Computed values

When orthorhombic BaYCuSe3 (Cmcm) is calculated with hybrid DFT (HSE06), the net spin moment is 0.00 μB per atom.

When rhombohedral Mg2HfTiO6 (R3) is calculated with DFT (r2SCAN), the net spin moment is 0.00 μB per atom.